When Fr2RbNiF6 in I4/mmm is calculated with r2SCAN+U shifted to the HSE06 gap, the absorption threshold for vertical transitions at α = 1 μm⁻¹ is 3.19 eV, the calculated absorption threshold measured from the band-gap energy is 0.13 eV, the absorption threshold for vertical transitions at α = 10 μm⁻¹ is 5.29 eV, the α_direct at λ = 589 nm is 0.00 per μm and the ideal PCE at 0.5 μm absorber thickness (direct transitions only) is 1.0 %.
When Na3VO4·3H2O in R3 is calculated with r2SCAN shifted to the HSE06 gap, the absorption threshold for vertical transitions at α = 1 μm⁻¹ is 5.73 eV, the calculated absorption threshold measured from the band-gap energy is 0.02 eV, the absorption threshold for vertical transitions at α = 10 μm⁻¹ is 5.76 eV, the α_direct at λ = 589 nm is 0.00 per μm and the ideal PCE at 0.5 μm absorber thickness (direct transitions only) is 0.0 %.
When LaIO5 in C2/c is calculated with r2SCAN shifted to the HSE06 gap, the absorption threshold for vertical transitions at α = 1 μm⁻¹ is 4.08 eV, the calculated absorption threshold measured from the band-gap energy is 1.05 eV, the absorption threshold for vertical transitions at α = 10 μm⁻¹ is 4.74 eV, the α_direct at λ = 589 nm is 0.00 per μm and the ideal PCE at 0.5 μm absorber thickness (direct transitions only) is 0.1 %.
When C17H12ClNO in P-1 is calculated with r2SCAN+rVV10 shifted to the HSE06 gap, the absorption threshold for vertical transitions at α = 1 μm⁻¹ is 3.38 eV, the calculated absorption threshold measured from the band-gap energy is 0.06 eV, the absorption threshold for vertical transitions at α = 10 μm⁻¹ is 3.48 eV, the α_direct at λ = 589 nm is 0.00 per μm and the ideal PCE at 0.5 μm absorber thickness (direct transitions only) is 1.8 %.
We ran r2SCAN shifted to the HSE06 gap on Na3PmEr2S6 in C2/m (remark: 4f levels left out) and found that its absorption threshold for vertical transitions at α = 1 μm⁻¹ is 3.95 eV, its calculated absorption threshold measured from the band-gap energy is 0.76 eV, its absorption threshold for vertical transitions at α = 10 μm⁻¹ is 4.03 eV, its α_direct at λ = 589 nm is 0.00 per μm and its ideal PCE at 0.5 μm absorber thickness (direct transitions only) is 0.1 %.
When K2Cr2SnO6 in C2/m is calculated with r2SCAN+U shifted to the HSE06 gap, the absorption threshold for vertical transitions at α = 1 μm⁻¹ is 5.03 eV, the calculated absorption threshold measured from the band-gap energy is 0.25 eV, the absorption threshold for vertical transitions at α = 10 μm⁻¹ is 5.37 eV, the α_direct at λ = 589 nm is 0.00 per μm and the ideal PCE at 0.5 μm absorber thickness (direct transitions only) is 0.0 %.
We ran r2SCAN+U+rVV10 shifted to the HSE06 gap on KCaFeCl5 in C2/c and found that its absorption threshold for vertical transitions at α = 1 μm⁻¹ is 4.10 eV, its calculated absorption threshold measured from the band-gap energy is 0.36 eV, its absorption threshold for vertical transitions at α = 10 μm⁻¹ is 6.03 eV, its α_direct at λ = 589 nm is 0.00 per μm and its ideal PCE at 0.5 μm absorber thickness (direct transitions only) is 0.0 %.
When Rb3Na3CdBr8 in R-3m is calculated with r2SCAN+rVV10 shifted to the HSE06 gap, the absorption threshold for vertical transitions at α = 1 μm⁻¹ is 4.67 eV, the calculated absorption threshold measured from the band-gap energy is 0.12 eV, the absorption threshold for vertical transitions at α = 10 μm⁻¹ is 5.37 eV, the α_direct at λ = 589 nm is 0.00 per μm and the ideal PCE at 0.5 μm absorber thickness (direct transitions only) is 0.0 %.
We ran r2SCAN+rVV10 shifted to the HSE06 gap on C8H6ClF3N2O4 in P-1 and found that its absorption threshold for vertical transitions at α = 1 μm⁻¹ is 4.25 eV, its calculated absorption threshold measured from the band-gap energy is 0.00 eV, its absorption threshold for vertical transitions at α = 10 μm⁻¹ is 4.28 eV, its α_direct at λ = 589 nm is 0.00 per μm and its ideal PCE at 0.5 μm absorber thickness (direct transitions only) is 0.0 %.
We ran r2SCAN+U shifted to the HSE06 gap on perovskite thulium cobaltite (remark: 4f levels left out) and found that its absorption threshold for vertical transitions at α = 1 μm⁻¹ is 3.34 eV, its calculated absorption threshold measured from the band-gap energy is 0.11 eV, its absorption threshold for vertical transitions at α = 10 μm⁻¹ is 3.55 eV, its α_direct at λ = 589 nm is 0.00 per μm and its ideal PCE at 0.5 μm absorber thickness (direct transitions only) is 2.0 %.
When ZnCr2GeO6 in R3 is calculated with r2SCAN+U shifted to the HSE06 gap, the absorption threshold for vertical transitions at α = 1 μm⁻¹ is 4.41 eV, the calculated absorption threshold measured from the band-gap energy is 0.11 eV, the absorption threshold for vertical transitions at α = 10 μm⁻¹ is 4.65 eV, the α_direct at λ = 589 nm is 0.00 per μm and the ideal PCE at 0.5 μm absorber thickness (direct transitions only) is 0.0 %.
We ran r2SCAN shifted to the HSE06 gap on Ba6Mg11F34 in P-1 and found that its absorption threshold for vertical transitions at α = 1 μm⁻¹ is 9.62 eV, its calculated absorption threshold measured from the band-gap energy is 0.58 eV, its absorption threshold for vertical transitions at α = 10 μm⁻¹ is 10.33 eV, its α_direct at λ = 589 nm is 0.00 per μm and its ideal PCE at 0.5 μm absorber thickness (direct transitions only) is 0.0 %.
When TlCeVCl6 in P-31c is calculated with r2SCAN+U+rVV10 shifted to the HSE06 gap, the absorption threshold for vertical transitions at α = 1 μm⁻¹ is 4.31 eV, the calculated absorption threshold measured from the band-gap energy is 0.56 eV, the absorption threshold for vertical transitions at α = 10 μm⁻¹ is 4.35 eV, the α_direct at λ = 589 nm is 0.00 per μm and the ideal PCE at 0.5 μm absorber thickness (direct transitions only) is 0.0 %.
We ran r2SCAN shifted to the HSE06 gap on CuCdF4 in I4/mcm and found that its absorption threshold for vertical transitions at α = 1 μm⁻¹ is 5.79 eV, its calculated absorption threshold measured from the band-gap energy is 0.33 eV, its absorption threshold for vertical transitions at α = 10 μm⁻¹ is 5.82 eV, its α_direct at λ = 589 nm is 0.00 per μm and its ideal PCE at 0.5 μm absorber thickness (direct transitions only) is 0.0 %.
When Ca2CoNb2O8 in C2/c is calculated with r2SCAN+U shifted to the HSE06 gap, the absorption threshold for vertical transitions at α = 1 μm⁻¹ is 4.17 eV, the calculated absorption threshold measured from the band-gap energy is 0.22 eV, the absorption threshold for vertical transitions at α = 10 μm⁻¹ is 4.59 eV, the α_direct at λ = 589 nm is 0.00 per μm and the ideal PCE at 0.5 μm absorber thickness (direct transitions only) is 0.0 %.
When ZnGeTeO6 in P-31c is calculated with r2SCAN shifted to the HSE06 gap, the absorption threshold for vertical transitions at α = 1 μm⁻¹ is 4.17 eV, the calculated absorption threshold measured from the band-gap energy is 0.22 eV, the absorption threshold for vertical transitions at α = 10 μm⁻¹ is 5.56 eV, the α_direct at λ = 589 nm is 0.00 per μm and the ideal PCE at 0.5 μm absorber thickness (direct transitions only) is 0.0 %.
When Rb4CaF6 in R-3c is calculated with r2SCAN shifted to the HSE06 gap, the absorption threshold for vertical transitions at α = 1 μm⁻¹ is 8.00 eV, the calculated absorption threshold measured from the band-gap energy is 0.03 eV, the absorption threshold for vertical transitions at α = 10 μm⁻¹ is 9.29 eV, the α_direct at λ = 589 nm is 0.00 per μm and the ideal PCE at 0.5 μm absorber thickness (direct transitions only) is 0.0 %.
When C6H2O2Br4 in P21/c is calculated with r2SCAN+rVV10 shifted to the HSE06 gap, the absorption threshold for vertical transitions at α = 1 μm⁻¹ is 4.22 eV, the calculated absorption threshold measured from the band-gap energy is 0.57 eV, the absorption threshold for vertical transitions at α = 10 μm⁻¹ is 4.38 eV, the α_direct at λ = 589 nm is 0.00 per μm and the ideal PCE at 0.5 μm absorber thickness (direct transitions only) is 0.0 %.
When niobium dioxide chloride in Pnma is calculated with r2SCAN+rVV10 shifted to the HSE06 gap, the absorption threshold for vertical transitions at α = 1 μm⁻¹ is 3.56 eV, the calculated absorption threshold measured from the band-gap energy is 0.11 eV, the absorption threshold for vertical transitions at α = 10 μm⁻¹ is 3.89 eV, the α_direct at λ = 589 nm is 0.00 per μm and the ideal PCE at 0.5 μm absorber thickness (direct transitions only) is 0.9 %.
We ran r2SCAN shifted to the HSE06 gap on SnGeSiO6 in P312 and found that its absorption threshold for vertical transitions at α = 1 μm⁻¹ is 4.36 eV, its calculated absorption threshold measured from the band-gap energy is 0.15 eV, its absorption threshold for vertical transitions at α = 10 μm⁻¹ is 6.51 eV, its α_direct at λ = 589 nm is 0.00 per μm and its ideal PCE at 0.5 μm absorber thickness (direct transitions only) is 0.0 %.
When Sr3Ga3Ge2TaO14 in P321 is calculated with r2SCAN shifted to the HSE06 gap, the absorption threshold for vertical transitions at α = 1 μm⁻¹ is 5.53 eV, the calculated absorption threshold measured from the band-gap energy is 0.15 eV, the absorption threshold for vertical transitions at α = 10 μm⁻¹ is 5.98 eV, the α_direct at λ = 589 nm is 0.00 per μm and the ideal PCE at 0.5 μm absorber thickness (direct transitions only) is 0.0 %.
We ran r2SCAN shifted to the HSE06 gap with spin–orbit coupling on Bi3BO6 in Pnma and found that its absorption threshold for vertical transitions at α = 1 μm⁻¹ is 3.08 eV, its calculated absorption threshold measured from the band-gap energy is 0.27 eV, its absorption threshold for vertical transitions at α = 10 μm⁻¹ is 3.39 eV, its α_direct at λ = 589 nm is 0.00 per μm and its ideal PCE at 0.5 μm absorber thickness (direct transitions only) is 3.8 %.
When Cs2CoSe2 in Ibam is calculated with r2SCAN+rVV10 shifted to the HSE06 gap, the absorption threshold for vertical transitions at α = 1 μm⁻¹ is 3.27 eV, the calculated absorption threshold measured from the band-gap energy is 0.08 eV, the absorption threshold for vertical transitions at α = 10 μm⁻¹ is 3.30 eV, the α_direct at λ = 589 nm is 0.00 per μm and the ideal PCE at 0.5 μm absorber thickness (direct transitions only) is 2.4 %.
When K3Pr2PmO6 in C2/m is calculated with r2SCAN shifted to the HSE06 gap (remark: 4f levels left out), the absorption threshold for vertical transitions at α = 1 μm⁻¹ is 5.18 eV, the calculated absorption threshold measured from the band-gap energy is 0.07 eV, the absorption threshold for vertical transitions at α = 10 μm⁻¹ is 5.42 eV, the α_direct at λ = 589 nm is 0.00 per μm and the ideal PCE at 0.5 μm absorber thickness (direct transitions only) is 0.0 %.